DFT results

Task: estimate the DFT (PBEsol) result for Zn3NbAu4 (P4/mmm).
Answer: lowest optical phonon at the zone centre (negative if imaginary) 42.82 cm⁻¹

Q: What does DFT (PBEsol) give for orthorhombic AlGa2ScN4 (Pmm2, orthorhombic)?
A: The lowest optical phonon at the zone centre (negative if imaginary) is 138.0 cm⁻¹, the mean electronic relative permittivity is 5.998, the onset of strong absorption (10 per μm) is 3.561 eV, the reflectance at 589 nm is 20.43 %, the refractive index at 589 nm is 2.649 and the extinction coefficient at 589 nm is 0.000.

Q: What does PET-OMAD-S (machine-learned potential) give for hexagonal CdTi4C3 (P6_3/mmc, hexagonal)?
A: The lowest optical phonon at the zone centre (negative if imaginary) is 38.77 cm⁻¹.

Q: What does DFT (PBEsol) give for CoPt5Si3 (I-4m2)?
A: The lowest optical phonon at the zone centre (negative if imaginary) is 73.68 cm⁻¹.

Q: What does DFT (PBEsol) give for SrHOBr (P63mc)?
A: The lowest optical phonon at the zone centre (negative if imaginary) is 33.33 cm⁻¹, the mean electronic relative permittivity is 3.131, the long-wavelength refractive index (mean over directions) is 1.769 and the birefringence (extraordinary less ordinary index) is -0.010.

Q: What does PET-OMat-S (machine-learned potential) give for YCrPt6 (P4/mmm)?
A: The lowest optical phonon at the zone centre (negative if imaginary) is 76.56 cm⁻¹.

Q: What does DFT (PBEsol) give for monoclinic AgScSe2 (C2/m, monoclinic)?
A: The lowest optical phonon at the zone centre (negative if imaginary) is 48.96 cm⁻¹.

Q: What does PET-OMAD-S (machine-learned potential) give for monoclinic CuAlSSe (C2/m, monoclinic)?
A: The lowest optical phonon at the zone centre (negative if imaginary) is 56.65 cm⁻¹.

Q: What does hybrid DFT (HSE06) give for tetragonal Ru5MoSi4 (P4/mmm, tetragonal)?
A: The lowest optical phonon at the zone centre (negative if imaginary) is 35.38 cm⁻¹.

Q: What does MACE-MPA-0 (machine-learned potential) give for trigonal Mo4W2Nb3 (P-3m1, trigonal)?
A: The lowest optical phonon at the zone centre (negative if imaginary) is 116.3 cm⁻¹.

Task: estimate the PET-MAD-S 1.6 (machine-learned potential) result for Fr4Mg2TeSe3 (Cm).
Answer: lowest optical phonon at the zone centre (negative if imaginary) 30.44 cm⁻¹

Task: estimate the DFT (PBEsol) result for cubic NbPbBaNaO6 (F-43m, cubic).
Answer: lowest optical phonon at the zone centre (negative if imaginary) -110.0 cm⁻¹

Q: What does SevenNet-0 (machine-learned potential) give for orthorhombic VWNb2O8 (Cmmm, orthorhombic) (remark: not the ground state)?
A: The lowest optical phonon at the zone centre (negative if imaginary) is -363.1 cm⁻¹.

Q: What does optB88-vdW give for tetragonal GeSc2Te4 (I-4m2, tetragonal)?
A: The lowest optical phonon at the zone centre (negative if imaginary) is -55.62 cm⁻¹.

Task: estimate the PET-OMat-S (machine-learned potential) result for Co4Pt5In (P4/mmm).
Answer: lowest optical phonon at the zone centre (negative if imaginary) 35.26 cm⁻¹

Q: What does DFT (PBEsol) give for trigonal SnHgSe (P3m1, trigonal)?
A: The lowest optical phonon at the zone centre (negative if imaginary) is 70.94 cm⁻¹.